compound, system, theory, remark, Bader charge of the attacked Na [e], Bader charge of the leaving O [e], Bader charge of the molecule's F [e], Bader charge of the transferred H [e]
amorphous-phase Na2Si2O5, "reaction Na-O + HF → Na-F + H-O of one molecule with one Na-O bond, at one 2.55 Å bond picked for a low transition state, with the attacked Na bonded to 5 O, and the leaving O to 1 Si and 3 Na at angles of 84°, 89° and 161° to the bond, in the product", r²SCAN+rVV10, a learned potential made the glass; other bonds change too; the molecule falls apart with no barrier; the attacked bond doesn't fully break, 0.88, -1.53, -0.85, 0.69